Relaxed structures from a DFT study of these cases:
- C on O's site with added H near the interface of amorphous Al2O3 on amorphous InGaZnO4
- C on O's site near the interface of amorphous Al2O3 on amorphous InGaZnO4

They can include metastable forms and reference structures, such as a clean host or a free molecule. Learned potentials proposed many of the starting structures, and made any amorphous part.

A periodic cell (Al52CGa20In20O157Zn20, charge +6), relaxed in HSE06:
270
Lattice="11 0 0 0 11 0 0 0 25.6374" pbc="T T T"
O 7.567 9.411 0.305
In 2.344 3.985 0.425
Zn 6.795 0.151 0.627
Zn 3.438 0.326 0.645
O 5.642 7.013 0.66
O 0.145 10.765 0.795
O 5.784 2.99 1.006
Ga 5.664 5.133 1.031
In 9.52 9.498 0.971
O 1.396 7.795 1.088
In 3.546 7.371 1.184
O 3.78 5.12 1.464
O 8.774 3.104 1.556
In 10.823 6.416 1.598
Zn 10.636 3.15 1.738
Zn 1.459 9.644 1.729
O 3.401 9.716 1.716
O 3.267 2.024 1.767
O 8.881 5.812 2.031
O 0.844 4.602 2.162
O 5.841 0.202 2.297
Ga 5.158 1.919 2.308
O 9.793 8.2 2.618
O 8.978 10.793 2.619
O 0.513 1.772 2.782
O 6.194 5.155 2.835
Zn 8.018 4.291 2.916
Zn 8.106 7.274 2.99
O 4.116 7.437 3.189
Ga 2.231 2.045 3.318
Ga 10.484 0.43 3.416
Zn 4.202 4.442 3.391
O 6.64 8.516 3.531
In 4.586 9.481 3.461
O 0.725 9.939 3.603
O 0.906 6.832 3.655
O 4.951 2.652 3.936
In 7.363 10.542 3.905
O 7.598 1.695 3.963
Ga 0.891 4.949 4.096
Ga 10.891 8.315 4.065
O 2.334 3.674 4.201
O 2.903 0.752 4.443
In 5.846 6.633 4.424
Zn 2.763 6.961 4.606
O 10.369 4.192 4.749
O 7.691 3.686 4.847
C 7.499 2.413 4.98
O 4.197 5.491 5.048
O 7.989 6.528 5.023
O 5.499 10.751 4.951
Ga 4.572 1.309 5.136
Zn 1.96 10.206 5.128
O 10.266 0.933 5.174
O 3.26 8.784 5.259
Zn 10.854 2.634 5.844
O 1.58 5.721 5.845
O 10.531 8.536 5.837
O 8.01 9.862 5.866
O 7.198 1.943 6.133
In 8.96 4.928 6.115
In 2.995 4.199 6.257
O 4.017 2.215 6.61
O 5.819 7.184 6.588
In 9.918 10.497 6.59
In 8.04 7.867 6.654
Zn 0.459 6.958 6.829
O 1.183 10.754 6.87
O 1.43 2.921 7.039
In 4.167 8.383 7.106
Zn 2.375 1.238 7.252
O 9.818 3.331 7.439
In 6.709 10.764 7.368
O 9.629 6.497 7.457
O 4.675 10.379 7.523
Zn 5.897 5.539 7.747
O 2 7.897 7.753
O 7.617 4.66 7.877
O 8.681 0.501 8.006
O 4.243 4.413 7.977
In 8.003 2.576 8.14
Ga 1.205 9.498 8.188
O 7.332 8.916 8.353
Ga 4.536 2.545 8.461
O 6.162 1.668 8.556
O 10.421 9.398 8.685
In 0.452 3.4 8.856
O 3.313 1.201 9.023
Zn 8.993 5.501 9.118
O 4.354 8.429 9.262
Ga 4.134 10.374 9.336
O 5.657 5.971 9.643
O 0.09 1.484 9.682
O 2.222 9.927 9.653
O 2.053 4.41 9.769
Ga 4.005 5.031 9.83
Zn 2.401 7.799 9.756
In 9.505 0.199 9.907
In 6.366 7.91 9.868
Ga 10.105 8.154 10.095
Zn 1.755 0.745 10.179
O 8.563 7.099 10.246
O 4.617 3.276 10.298
O 10.198 4.367 10.291
O 8.165 1.838 10.383
O 0.606 7.196 10.445
O 5.514 10.637 10.54
Zn 6.227 1.459 10.587
O 3.244 6.456 10.9
O 9.789 9.624 11.268
In 1.33 5.416 11.448
Ga 3.587 2.709 11.733
In 9.268 3.034 11.655
O 2.253 1.466 11.844
Ga 4.167 7.614 12.018
O 5.994 7.853 12.023
Zn 8.276 6.447 12.063
O 3.431 9.339 12.113
O 5.048 1.637 12.383
Zn 4.965 10.579 12.419
O 2.932 4.216 12.487
O 8.299 4.645 12.477
O 10.185 1.53 12.78
Ga 9.836 9.13 13.042
Ga 1.004 1.368 13.161
O 8.389 7.959 13.234
O 0.551 8.27 13.331
O 0.368 5.471 13.403
Ga 2.149 9.272 13.39
O 3.626 6.99 13.594
Zn 4.079 5.053 13.725
O 7.707 2.328 13.8
Ga 6.649 8.381 13.765
Ga 5.875 2.32 13.856
O 5.847 4.155 13.987
O 6.148 10.171 13.977
O 1.403 10.824 14.035
Al 7.788 4.186 14.101
O 1.083 2.734 14.315
Al 0.076 4.126 14.499
Al 0.574 6.901 14.478
O 9.564 10.095 14.546
In 9.224 1.198 14.813
O 9.413 3.834 14.939
O 7.54 5.674 15.063
O 2.972 9.129 15.064
O 5.788 7.609 15.269
O 5.277 1.51 15.405
Al 3.633 7.459 15.384
O 1.927 6.633 15.521
O 10.183 7.215 15.495
Al 6.122 10.939 15.613
O 4.149 5.7 15.667
Al 1.923 10.396 15.801
O 3.058 3.419 15.915
Al 5.896 5.684 15.862
Al 9.842 8.986 15.937
O 7.756 0.338 16.179
Al 1.392 2.522 16.154
O 0.659 4.316 16.191
Al 2.48 5.066 16.222
Al 8.661 6.509 16.17
O 2.22 1.004 16.339
O 10.528 1.917 16.377
O 8.251 8.295 16.398
O 0.413 9.641 16.443
Al 4.574 2.776 16.52
Al 9.731 3.508 16.82
O 5.813 4.059 16.785
O 5.496 9.756 16.762
Al 6.555 8.257 16.934
O 8.079 2.75 17.308
O 8.924 5.112 17.266
O 3.864 7.691 17.302
O 6.721 6.407 17.385
Al 7.297 4.275 17.699
O 2.683 10.13 17.662
Al 7.877 1.078 17.8
Al 4.181 9.316 17.868
O 4.242 1.907 17.976
O 2.447 5.245 17.956
O 1.48 2.564 18.121
Al 2.585 1.023 18.196
Al 0.913 9.54 18.166
Al 2.724 6.899 18.421
O 10.273 3.461 18.617
O 1.333 7.903 18.6
O 6.46 0.484 18.681
Al 1.097 4.301 18.718
O 6.733 8.513 18.713
O 10.197 9.059 18.709
O 9.325 0.768 18.778
Al 10.879 1.766 18.83
O 0.879 0.187 18.913
O 0.047 5.702 19.019
Al 7.196 6.812 19.167
O 7.476 4.678 19.398
Al 9.404 5.024 19.372
Al 10.674 7.412 19.375
Al 5.072 1.446 19.477
O 8.91 6.81 19.451
O 4.548 9.312 19.656
Al 9.481 10.277 19.732
Al 6.38 9.941 19.829
O 3.341 0.791 19.906
O 3.457 6.74 19.999
O 5.943 6.362 20.337
O 5.915 2.787 20.405
O 1.83 4.225 20.39
O 0.427 1.861 20.596
O 7.989 10.124 20.559
Al 0.976 0.134 20.812
Al 6.107 4.609 20.773
Al 4.846 7.715 20.784
O 5.579 0.32 20.939
O 2.051 9.676 20.894
Al 3.73 10.373 20.968
O 9.722 4.663 21.133
Al 2.946 5.438 21.056
O 0.139 7.418 21.082
O 10.442 10.326 21.168
O 6.197 8.725 21.483
Al 1.289 3.006 21.553
O 4.354 4.516 21.586
Al 6.442 1.7 21.732
Al 1.721 8.084 21.825
Al 0.109 5.746 21.879
O 3.651 8.204 22.073
Al 7.644 9.434 22.129
O 8.153 2.089 22.225
O 1.898 6.24 22.21
Al 8.729 3.828 22.333
O 7.172 4.695 22.277
O 2.708 2.37 22.434
O 1.047 0.298 22.651
O 0.559 4.022 22.744
O 3.878 10.818 22.771
Al 4.076 3.38 22.896
Al 10.704 10.021 22.91
O 9.112 8.97 23.011
O 5.524 2.352 23.119
O 7.054 10.86 23.147
Al 2.54 0.817 23.289
O 10.192 6.055 23.394
O 0.847 8.63 23.413
O 5.131 6.271 23.458
Al 8.36 1.039 23.668
Al 6.678 5.664 23.683
Al 4.209 7.677 23.65
Al 5.334 10.582 23.726
Al 9.346 7.468 23.93
O 9.955 0.398 24.108
O 9.205 3.747 24.103
Al 10.881 4.443 24.285
O 7.644 7.069 24.253
O 5.354 8.931 24.325
O 3.905 3.431 24.669
O 2.937 7.516 24.805
Al 1.133 7.496 24.888
O 2.123 0.793 24.963
O 7.454 1.713 25.041
Al 5.468 2.44 24.955
O 6.703 4.58 25.114
O 5.079 0.639 25.158
Al 0.375 1.02 25.184
O 0.912 5.563 25.265
Al 6.59 8.087 25.3
O 0.432 2.866 25.434
O 10.241 7.835 25.412
Ga 8.093 3.408 25.58

A periodic cell (Al52CGa20HIn20O157Zn20, charge +7), relaxed in HSE06:
271
Lattice="11 0 0 0 11 0 0 0 25.6374" pbc="T T T"
O 7.534 9.408 0.336
In 2.322 3.995 0.377
Zn 3.398 0.331 0.614
Zn 6.76 0.146 0.651
O 5.632 7.026 0.674
O 0.121 10.778 0.807
O 5.775 2.975 0.998
Ga 5.664 5.145 1.023
In 9.498 9.505 0.962
In 3.515 7.334 1.144
O 1.377 7.791 1.072
O 3.77 5.108 1.436
O 8.749 3.095 1.557
In 10.804 6.421 1.58
Zn 10.611 3.174 1.722
Zn 1.433 9.635 1.709
O 3.376 9.713 1.669
O 3.252 2.002 1.774
O 8.872 5.809 2.036
O 0.832 4.615 2.161
Ga 5.128 1.914 2.287
O 5.821 0.18 2.373
O 9.776 8.208 2.616
O 8.974 10.786 2.648
O 0.471 1.798 2.786
O 6.187 5.173 2.833
Zn 7.999 4.283 2.907
Zn 8.109 7.267 3.006
O 4.112 7.406 3.149
Ga 2.18 2.091 3.292
In 4.623 9.429 3.318
Ga 10.486 0.43 3.425
Zn 4.164 4.493 3.364
O 6.625 8.554 3.591
O 0.734 9.941 3.607
O 0.906 6.856 3.654
O 4.977 2.719 3.892
O 7.539 1.668 4.002
In 7.404 10.54 3.971
Ga 0.886 4.97 4.089
Ga 10.875 8.326 4.062
O 2.344 3.708 4.191
In 5.857 6.613 4.446
O 2.84 0.841 4.476
Zn 2.759 6.99 4.579
O 7.714 3.675 4.841
O 10.382 4.2 4.762
C 7.508 2.408 5.015
O 7.998 6.536 5.016
O 5.352 10.813 4.961
Ga 4.486 1.471 5.088
O 4.188 5.516 5.052
Zn 2.01 10.203 5.095
O 10.251 0.929 5.188
O 3.341 8.803 5.238
Zn 10.856 2.636 5.845
O 1.582 5.752 5.836
O 10.466 8.534 5.831
H 5.113 10.433 5.853
O 7.953 9.9 5.956
In 8.967 4.921 6.121
O 7.255 1.958 6.178
In 2.986 4.245 6.279
O 4.021 2.252 6.627
O 5.861 7.148 6.609
In 9.937 10.501 6.618
In 8.079 7.864 6.659
Zn 0.451 6.96 6.832
O 1.216 10.729 6.841
O 1.441 2.943 7.031
In 4.16 8.261 7.114
Zn 2.346 1.256 7.237
O 4.829 10.282 7.414
O 9.847 3.338 7.451
O 9.642 6.486 7.463
O 2.025 7.88 7.735
In 6.852 10.717 7.687
Zn 5.927 5.514 7.785
O 7.648 4.66 7.897
O 4.257 4.419 7.986
O 8.775 0.513 8.093
In 8.048 2.588 8.175
Ga 1.232 9.489 8.174
O 7.441 8.836 8.442
Ga 4.564 2.539 8.463
O 6.201 1.669 8.585
O 10.46 9.385 8.677
In 0.474 3.402 8.869
O 3.38 1.126 8.952
Zn 9.03 5.493 9.142
O 4.401 8.41 9.229
Ga 4.179 10.335 9.273
O 0.204 1.448 9.608
O 2.276 9.897 9.623
O 5.67 5.934 9.678
O 2.068 4.42 9.769
Ga 4.003 5.016 9.847
Zn 2.407 7.8 9.769
In 6.401 7.852 9.918
In 9.604 0.248 10.011
Ga 10.118 8.155 10.088
Zn 1.851 0.719 10.176
O 4.609 3.246 10.287
O 10.221 4.343 10.316
O 8.601 7.072 10.28
O 8.197 1.852 10.399
O 0.618 7.186 10.43
O 5.573 10.62 10.465
Zn 6.251 1.476 10.619
O 3.256 6.463 10.898
O 9.826 9.615 11.277
In 1.339 5.417 11.457
In 9.261 3.047 11.708
O 2.283 1.455 11.843
Ga 3.612 2.699 11.755
Ga 4.171 7.602 12.039
O 5.992 7.868 12.04
Zn 8.344 6.45 12.107
O 3.446 9.334 12.097
O 5.084 1.606 12.356
Zn 5.007 10.539 12.372
O 2.961 4.218 12.476
O 8.29 4.652 12.492
O 10.198 1.476 12.712
Ga 1.009 1.357 13.147
Ga 9.863 9.131 13.057
O 8.403 7.974 13.242
O 0.569 8.266 13.328
O 0.369 5.477 13.4
Ga 2.168 9.272 13.386
O 3.611 6.979 13.601
Zn 4.093 5.038 13.745
Ga 5.9 2.285 13.846
O 7.735 2.316 13.775
Ga 6.663 8.38 13.785
O 5.852 4.115 13.959
O 6.156 10.171 13.967
O 1.407 10.818 14.023
Al 7.769 4.187 14.112
O 1.057 2.732 14.291
Al 0.068 4.134 14.498
Al 0.581 6.905 14.485
O 9.571 10.092 14.556
In 9.225 1.179 14.817
O 9.403 3.846 14.933
O 7.518 5.68 15.063
O 2.982 9.132 15.059
O 5.781 7.617 15.277
O 5.277 1.504 15.393
Al 3.631 7.46 15.39
O 1.927 6.637 15.531
O 10.18 7.212 15.491
Al 6.114 10.932 15.61
O 4.151 5.7 15.668
Al 1.927 10.394 15.796
O 3.053 3.42 15.89
Al 5.889 5.707 15.896
Al 9.842 8.982 15.953
Al 1.384 2.522 16.14
O 7.748 0.331 16.175
O 0.658 4.315 16.181
Al 2.476 5.064 16.221
Al 8.656 6.506 16.165
O 2.215 1.007 16.324
O 10.52 1.92 16.359
O 8.246 8.291 16.392
O 0.419 9.636 16.435
Al 4.57 2.779 16.505
Al 9.719 3.505 16.815
O 5.81 4.062 16.779
O 5.49 9.757 16.764
Al 6.555 8.266 16.944
O 8.069 2.744 17.297
O 8.909 5.109 17.261
O 3.858 7.691 17.302
O 6.711 6.418 17.397
Al 7.289 4.264 17.703
O 2.678 10.134 17.652
Al 7.867 1.073 17.796
Al 4.172 9.317 17.866
O 4.235 1.912 17.961
O 2.443 5.24 17.954
O 1.47 2.563 18.109
Al 2.578 1.027 18.185
Al 0.909 9.54 18.159
Al 2.714 6.896 18.416
O 10.263 3.458 18.608
O 1.326 7.904 18.599
O 6.45 0.489 18.68
Al 1.09 4.299 18.712
O 6.735 8.522 18.719
O 10.184 9.056 18.686
O 9.318 0.763 18.767
Al 10.87 1.763 18.826
O 0.871 0.186 18.905
O 0.038 5.7 19.011
Al 7.19 6.818 19.173
O 7.468 4.672 19.399
Al 9.395 5.022 19.369
Al 10.665 7.41 19.365
Al 5.059 1.451 19.466
O 8.904 6.808 19.451
O 4.539 9.314 19.651
Al 9.467 10.27 19.718
Al 6.37 9.948 19.827
O 3.334 0.797 19.893
O 3.448 6.738 19.994
O 5.936 6.364 20.338
O 5.9 2.788 20.402
O 1.817 4.225 20.386
O 0.413 1.859 20.589
O 7.978 10.133 20.558
Al 0.962 0.131 20.801
Al 6.095 4.611 20.768
Al 4.834 7.719 20.772
O 5.563 0.319 20.937
O 2.046 9.681 20.892
Al 3.724 10.382 20.96
O 9.712 4.66 21.131
Al 2.934 5.438 21.052
O 0.129 7.419 21.073
O 10.433 10.312 21.151
Al 1.272 3.006 21.545
O 6.184 8.726 21.482
O 4.345 4.52 21.588
Al 6.428 1.699 21.723
Al 1.712 8.085 21.813
Al 0.099 5.747 21.868
O 3.64 8.198 22.065
Al 7.63 9.435 22.123
O 8.137 2.084 22.224
O 1.885 6.241 22.206
Al 8.714 3.822 22.324
O 7.157 4.691 22.277
O 2.693 2.367 22.424
O 1.021 0.299 22.643
O 0.547 4.02 22.742
O 3.862 10.82 22.772
Al 4.063 3.371 22.885
Al 10.688 10.018 22.896
O 9.097 8.973 23.006
O 5.51 2.34 23.117
O 7.037 10.851 23.151
Al 2.515 0.815 23.274
O 10.184 6.06 23.389
O 0.83 8.63 23.403
O 5.116 6.262 23.489
Al 4.195 7.673 23.638
Al 8.339 1.031 23.666
Al 6.67 5.661 23.681
Al 5.318 10.579 23.723
Al 9.33 7.47 23.92
O 9.934 0.393 24.11
O 9.186 3.749 24.098
Al 10.857 4.45 24.271
O 7.631 7.071 24.252
O 5.332 8.928 24.325
O 3.89 3.418 24.661
O 2.912 7.506 24.782
O 2.091 0.801 24.948
Al 5.456 2.429 24.947
Al 1.11 7.495 24.863
O 7.436 1.704 25.044
O 6.696 4.584 25.122
O 5.07 0.627 25.175
Al 0.346 1.024 25.177
O 0.892 5.562 25.259
Al 6.572 8.086 25.292
O 0.412 2.872 25.434
O 10.219 7.839 25.408
Ga 8.079 3.399 25.574

A periodic cell (Al52CGa20HIn20O157Zn20, charge +7), relaxed in HSE06:
271
Lattice="11 0 0 0 11 0 0 0 25.6374" pbc="T T T"
O 7.562 9.389 0.314
In 2.354 3.98 0.368
Zn 6.772 0.121 0.615
Zn 3.441 0.306 0.625
O 5.634 7.001 0.663
O 0.14 10.785 0.804
O 5.768 2.979 1.001
Ga 5.617 5.122 0.994
In 9.519 9.5 0.962
O 1.388 7.797 1.08
In 3.541 7.382 1.179
O 8.781 3.112 1.531
O 3.745 5.114 1.453
Zn 10.66 3.11 1.631
In 10.81 6.419 1.577
Zn 1.453 9.647 1.716
O 3.394 9.709 1.711
O 3.252 2.004 1.762
O 8.897 5.799 2.121
O 0.79 4.601 2.184
O 5.831 0.185 2.297
Ga 5.139 1.901 2.3
O 9.817 8.193 2.611
O 8.979 10.771 2.631
O 0.466 1.821 2.847
Zn 7.886 4.283 2.8
O 6.133 5.146 2.822
Zn 8.13 7.285 3.03
O 4.131 7.452 3.182
Ga 2.219 2.029 3.307
Ga 10.479 0.418 3.422
Zn 4.203 4.427 3.389
In 4.585 9.497 3.454
O 6.655 8.502 3.552
O 0.735 9.952 3.604
O 0.955 6.849 3.655
O 4.975 2.648 3.93
In 7.361 10.527 3.913
O 7.609 1.671 3.95
H 9.918 3.742 4.084
Ga 1.001 4.975 4.051
Ga 10.914 8.321 4.058
O 2.36 3.658 4.195
O 2.908 0.755 4.439
In 5.829 6.639 4.419
Zn 2.778 6.987 4.604
O 7.847 3.662 4.782
O 10.447 4.139 4.782
C 7.556 2.401 4.961
O 4.16 5.506 5.043
O 5.501 10.756 4.955
Ga 4.576 1.318 5.138
O 7.978 6.492 5.054
Zn 1.968 10.214 5.137
O 10.234 0.916 5.19
O 3.264 8.79 5.261
O 1.513 5.657 5.839
O 10.536 8.519 5.828
O 8.001 9.852 5.878
Zn 10.899 2.495 6.001
O 7.232 1.988 6.12
In 8.873 4.917 6.209
In 2.993 4.195 6.274
O 4.021 2.221 6.617
O 5.808 7.172 6.583
In 9.909 10.459 6.611
In 8.01 7.862 6.665
Zn 0.442 6.948 6.835
O 1.186 10.757 6.87
O 1.449 2.908 7.096
In 4.165 8.383 7.109
Zn 2.407 1.214 7.295
O 9.812 3.344 7.416
In 6.702 10.76 7.386
O 9.603 6.484 7.471
O 4.662 10.382 7.522
O 1.988 7.882 7.74
Zn 5.876 5.555 7.775
O 7.579 4.631 7.927
O 8.683 0.494 8.015
O 4.228 4.423 7.99
In 8.02 2.556 8.193
Ga 1.205 9.489 8.185
O 7.312 8.913 8.355
Ga 4.545 2.553 8.477
O 6.163 1.657 8.554
O 10.42 9.379 8.676
In 0.447 3.411 8.909
O 3.34 1.193 9.051
Zn 8.954 5.505 9.172
O 4.343 8.417 9.25
Ga 4.134 10.359 9.342
O 0.114 1.447 9.607
O 2.221 9.918 9.647
O 5.66 5.987 9.662
O 2.038 4.421 9.812
Zn 2.396 7.79 9.755
In 9.523 0.195 9.923
Ga 4.011 5.04 9.853
In 6.356 7.938 9.897
Ga 10.114 8.148 10.109
Zn 1.761 0.732 10.19
O 4.62 3.288 10.298
O 10.107 4.307 10.268
O 8.555 7.119 10.259
O 8.163 1.815 10.386
O 0.61 7.178 10.448
O 5.536 10.584 10.534
Zn 6.233 1.412 10.59
O 3.255 6.467 10.911
O 9.811 9.623 11.272
In 1.382 5.441 11.511
Ga 3.595 2.708 11.734
In 9.206 3.023 11.707
O 2.247 1.484 11.839
Ga 4.173 7.617 12.043
O 5.997 7.854 12.045
Zn 8.259 6.472 12.081
O 3.432 9.34 12.109
O 5.06 1.62 12.357
Zn 4.97 10.565 12.424
O 2.963 4.219 12.499
O 8.286 4.673 12.489
O 10.185 1.512 12.76
Ga 9.847 9.141 13.053
Ga 1.001 1.375 13.161
O 8.393 7.98 13.244
O 0.555 8.274 13.335
O 0.374 5.487 13.417
Ga 2.151 9.278 13.39
O 3.605 6.985 13.602
Ga 5.892 2.307 13.831
O 7.728 2.334 13.755
Zn 4.1 5.048 13.75
Ga 6.659 8.394 13.788
O 5.855 4.136 13.973
O 6.151 10.182 13.982
O 1.405 10.832 14.028
Al 7.772 4.205 14.11
O 1.068 2.747 14.306
Al 0.066 4.139 14.505
Al 0.575 6.917 14.498
O 9.568 10.105 14.554
In 9.227 1.201 14.813
O 9.4 3.847 14.939
O 7.524 5.692 15.071
O 2.978 9.141 15.06
O 5.78 7.627 15.28
O 5.285 1.524 15.388
Al 3.63 7.471 15.391
O 1.926 6.649 15.539
O 10.179 7.226 15.505
Al 6.119 10.952 15.617
O 4.152 5.712 15.674
Al 1.926 10.406 15.796
O 3.056 3.432 15.9
Al 5.892 5.715 15.895
Al 9.84 8.998 15.95
Al 1.389 2.532 16.148
O 7.755 0.352 16.174
O 0.655 4.325 16.192
Al 2.478 5.076 16.224
Al 8.654 6.522 16.176
O 2.22 1.017 16.328
O 10.525 1.928 16.371
O 8.244 8.31 16.395
O 0.418 9.65 16.437
Al 4.577 2.792 16.503
Al 9.728 3.517 16.821
O 5.814 4.075 16.786
O 5.494 9.773 16.768
Al 6.554 8.278 16.944
O 8.078 2.759 17.305
O 8.921 5.122 17.269
O 3.864 7.703 17.304
O 6.722 6.428 17.398
Al 7.297 4.279 17.703
O 2.681 10.145 17.656
Al 7.879 1.087 17.797
Al 4.176 9.329 17.867
O 4.246 1.917 17.956
O 2.447 5.251 17.957
O 1.479 2.57 18.115
Al 2.587 1.037 18.184
Al 0.913 9.55 18.159
Al 2.72 6.907 18.417
O 10.274 3.47 18.615
O 1.333 7.917 18.603
O 6.463 0.496 18.678
Al 1.097 4.307 18.715
O 6.737 8.529 18.721
O 10.191 9.066 18.692
O 9.325 0.775 18.775
Al 10.88 1.772 18.827
O 0.877 0.193 18.913
O 0.051 5.71 19.027
Al 7.199 6.828 19.174
O 7.477 4.686 19.4
Al 9.404 5.033 19.368
Al 10.675 7.423 19.372
Al 5.072 1.461 19.459
O 8.913 6.82 19.456
O 4.545 9.323 19.653
Al 9.477 10.28 19.722
Al 6.38 9.957 19.825
O 3.346 0.81 19.89
O 3.457 6.747 19.992
O 5.946 6.373 20.342
O 5.914 2.797 20.393
O 1.834 4.227 20.384
O 0.424 1.864 20.596
O 7.989 10.13 20.558
Al 0.969 0.138 20.809
Al 6.107 4.618 20.763
Al 4.84 7.726 20.775
O 5.577 0.329 20.932
O 2.058 9.693 20.905
Al 2.948 5.443 21.047
Al 3.735 10.396 20.951
O 9.724 4.667 21.13
O 0.141 7.432 21.08
O 10.441 10.32 21.159
Al 1.296 3.007 21.543
O 6.187 8.733 21.488
O 4.357 4.522 21.58
Al 6.441 1.71 21.714
Al 1.729 8.088 21.82
Al 0.114 5.752 21.858
O 3.648 8.185 22.076
Al 7.644 9.427 22.12
O 8.152 2.079 22.218
O 1.896 6.241 22.203
Al 8.728 3.818 22.314
O 7.171 4.687 22.271
O 2.712 2.364 22.427
O 1.029 0.306 22.662
O 0.57 4.024 22.736
O 3.879 10.812 22.759
Al 4.082 3.375 22.878
Al 10.697 10.007 22.897
O 9.111 8.958 23.002
O 5.528 2.347 23.109
O 7.054 10.838 23.15
Al 2.541 0.808 23.274
O 10.209 6.059 23.389
O 0.846 8.63 23.415
O 5.125 6.247 23.49
Al 4.204 7.658 23.648
Al 8.35 1.019 23.655
Al 6.68 5.652 23.676
Al 5.333 10.56 23.708
Al 9.342 7.462 23.922
O 9.941 0.375 24.107
O 9.21 3.748 24.087
Al 10.875 4.463 24.256
O 7.645 7.054 24.253
O 5.345 8.915 24.328
O 3.915 3.424 24.655
O 2.93 7.499 24.803
Al 5.474 2.421 24.941
Al 1.131 7.497 24.877
O 2.131 0.776 24.951
O 7.447 1.703 25.031
O 5.081 0.622 25.146
Al 0.38 0.991 25.141
O 6.704 4.57 25.113
O 0.902 5.547 25.277
Al 6.584 8.069 25.295
O 0.448 2.845 25.412
O 10.231 7.822 25.414
Ga 8.094 3.392 25.546
